Computed values

Q: What does r2SCAN+rVV10//rev-vdW-DF2 give for SiBr3N(CH3)2 adsorbed on Si-terminated C54-TiSi2(111) (remark: the same calculation in rev-vdW-DF2 missed its lab check)?
A: The adsorption energy E_ads (negative = bound) is -0.74 eV and the formation energy with gas-phase CH4, NH3, SiH4, HBr and H2 molecules as reference is -1.59 eV.

Task: estimate the detailed balance with unit sticking on optB88-vdW//rev-vdW-DF2 result for MoF3 adsorbed on the Mo/N-terminated (001) surface of β-Mo2N (remark: the same calculation in rev-vdW-DF2 missed its lab check on binding energies).
Answer: desorption rate constant at 200 °C, log10(k/s⁻¹) -30.8, desorption rate constant at 300 °C, log10(k/s⁻¹) -22.2 and desorption rate constant at 400 °C, log10(k/s⁻¹) -16.2

Task: estimate the rev-vdW-DF2//r2SCAN+rVV10 result for the reaction Al* + 3 F* + C2H6(g) → Al vacancy + AlF2(C2H5)(g) + HF(g) at a top Al atom (originally bonded to 3 F and 3 O) on fluorinated α-Al2O3(0001), with 10.2 F per nm² (in a rebuilt form of the surface, 1.37 nm² cell) (remark: r2SCAN+rVV10 missed its lab check on which materials etch; the starting site has a lower form; the surface has many rebuilt forms, and lower ones may exist).
Answer: overall energy of reaction per atom etched 5.78 eV

Q: What does RPBE//rev-vdW-DF2 give for cyclo[C(CH3)(O)CHCHCHCH]* on Ru(0001) (remark: the same calculation in rev-vdW-DF2 missed its lab check)?
A: The formation energy (gas-phase references: CH4, H2O, H2) is 7.37 eV.